Computed values

P4/mbm Ta3B2(111) on R3m InSe(0001)
functional: r2SCAN+rVV10
remark: this method failed a lab check: work of separation
work of separation: 1.89 J/m²

hexagonal Ho(0001)/cubic Al(111) interface
functional: r2SCAN+rVV10
work of separation: 2.66 J/m²
shortest distance across: 2.88 Å
contact potential: -0.743 eV

orthorhombic CaSc2O4(001)/cubic LaP(100) interface, lattice match 2
functional: r2SCAN+rVV10
work of separation: 0.885 J/m²
shortest distance across: 2.31 Å
interface dipole: -0.427 eV

P21/m HfSe3(001) on I-42d CuAlS2(110)
functional: r2SCAN+rVV10
work of separation: 0.380 J/m²
shortest distance across: 2.63 Å
interface dipole: -0.244 eV

orthorhombic SrNbO3(100)/monoclinic Pt3Si(10-1) interface
functional: r2SCAN+rVV10
work of separation: 3.15 J/m²
shortest distance across: 1.70 Å
contact potential: -1.50 eV

tetragonal BaMoO4(001)/tetragonal BaO2(001) interface
functional: r2SCAN+rVV10
work of separation: 0.719 J/m²
shortest distance across: 2.74 Å
interface dipole: 0.569 eV

monoclinic NbAs2(10-1)/monoclinic TaAs2(10-1) interface, lattice match 2
functional: r2SCAN+rVV10
work of separation: 2.69 J/m²
shortest distance across: 2.67 Å
contact potential: 0.0480 eV

tetragonal PtS(110)/orthorhombic NiFe2O4(011) [spinel (111)] interface
functional: r2SCAN+rVV10
work of separation: 1.65 J/m²
shortest distance across: 2.09 Å
interface dipole: -0.00842 eV

Pnma Ru4Si3(001) on Fm-3m Au(111)
functional: r2SCAN+rVV10
work of separation: 2.80 J/m²
shortest distance across: 2.48 Å
contact potential: -0.689 eV

Nb(110) on Zr-ended CaZrO3(010) (orthorhombic perovskite structure)
functional: r2SCAN+rVV10
remark: this method failed a lab check: a work of adhesion's change between two substrates
work of separation: 2.01 J/m²
work of adhesion (at most twice the metal's surface energy): 2.01 J/m²
contact angle: 101 degrees

tetragonal InGaAs2(001) [zincblende (100)]/tetragonal AgIn5Se8(001) interface
functional: r2SCAN+rVV10
work of separation: 0.817 J/m²
shortest distance across: 2.51 Å
interface dipole: 0.0180 eV

rhombohedral PdCoO2(01-12)/tetragonal HfO2(100) interface
functional: r2SCAN+rVV10
remark: this method failed a lab check: work of separation
work of separation: 1.44 J/m²

P-4m2 AlInAs2(100) [zincblende (110)] on Fm-3m KI(110)
functional: r2SCAN+rVV10
work of separation: 0.302 J/m²
shortest distance across: 3.14 Å
interface dipole: 1.40 eV

hexagonal Hf(10-10)/orthorhombic PtGe2(101) interface, lattice match 3
functional: r2SCAN+rVV10
work of separation: 3.99 J/m²
shortest distance across: 2.59 Å
contact potential: -0.706 eV

trigonal MgI2(01-11)/tetragonal Ca4P2O(110) interface
functional: r2SCAN+rVV10
work of separation: 0.737 J/m²
shortest distance across: 2.46 Å
interface dipole: 1.46 eV

cubic CaO(100)/cubic BeTe(110) interface
functional: r2SCAN+rVV10
work of separation: 0.553 J/m²
shortest distance across: 1.51 Å
interface dipole: -2.07 eV

monoclinic HfSe3(001)/cubic MgO(100) interface
functional: r2SCAN+rVV10
work of separation: 0.338 J/m²
shortest distance across: 3.24 Å
interface dipole: -0.0164 eV

Im-3m Cs(110) on Cmcm BaPd(010)
functional: r2SCAN+rVV10
work of separation: 0.234 J/m²
shortest distance across: 4.44 Å
contact potential: 0.00483 eV

orthorhombic Ca2Si(100)/rhombohedral ZnGeO3(0001) interface
functional: r2SCAN+rVV10
work of separation: 2.38 J/m²
shortest distance across: 2.30 Å
interface dipole: -1.14 eV

rhombohedral RbTbSe2(0001)/cubic SrF2(111) interface
functional: r2SCAN+rVV10
work of separation: 0.214 J/m²
shortest distance across: 3.06 Å
interface dipole: -0.464 eV

cubic Pt(100)/cubic Cu3Au(100) interface
functional: r2SCAN+rVV10
work of separation: 4.30 J/m²
shortest distance across: 2.46 Å
contact potential: 1.26 eV

orthorhombic MgGeN2(100)/tetragonal Ga2Te5(100) interface
functional: r2SCAN+rVV10
work of separation: 0.581 J/m²
shortest distance across: 2.01 Å
interface dipole: -0.131 eV

I-42m Cu2ZnGeS4(001) on 4H SiC(11-20)
functional: r2SCAN+rVV10
work of separation: 1.34 J/m²
shortest distance across: 1.98 Å
interface dipole: -1.03 eV

cubic SrF2(110)/hexagonal MoSe2(0001) interface
functional: r2SCAN+rVV10
work of separation: 0.292 J/m²
shortest distance across: 3.25 Å
interface dipole: -0.0949 eV

cubic Ta(100)/rhombohedral ZnCO3(10-14) interface
functional: r2SCAN+rVV10
remark: this method failed a lab check: work of separation
work of separation: 1.45 J/m²

rhombohedral YOF(0001)/trigonal BaMg2Sb2(0001) interface
functional: r2SCAN+rVV10
work of separation: 0.378 J/m²
shortest distance across: 2.08 Å
interface dipole: -1.04 eV

cubic MgO(100)/orthorhombic BaGeO3(001) interface
functional: r2SCAN+rVV10
work of separation: 0.689 J/m²
shortest distance across: 2.10 Å
interface dipole: 0.864 eV

Au(111) on a Ta2C(01−11) (anti-CdI2 type) substrate
functional: r2SCAN+rVV10
work of separation: 2.92 J/m²
work of adhesion (at most twice the metal's surface energy): 2.45 J/m²
contact angle: 0 degrees
spacing: 2.20 Å

orthorhombic Ba3GeO(010)/rhombohedral BaSnF6(10-10) interface
functional: r2SCAN+rVV10
work of separation: 2.03 J/m²
shortest distance across: 2.51 Å
interface dipole: -0.983 eV

cubic YSb(100)/cubic Cu(100) interface, lattice match 4
functional: r2SCAN+rVV10
work of separation: 1.84 J/m²
shortest distance across: 2.57 Å
contact potential: -0.529 eV

Pbcm CaNb2O4(100) on I-42d CuGaSe2(101)
functional: r2SCAN+rVV10
work of separation: 0.992 J/m²
shortest distance across: 2.60 Å
interface dipole: -0.769 eV

monoclinic Cu2GeS3(010)/tetragonal ZrO2(100) interface
functional: r2SCAN+rVV10
work of separation: 1.23 J/m²
shortest distance across: 1.83 Å
interface dipole: 2.58 eV